DFT results

DFT-r2SCAN predicts that the (001) surface of Ba4IrO7 [P-1] has an adsorption energy of whole CH4 in the try's functional of -0.20 eV.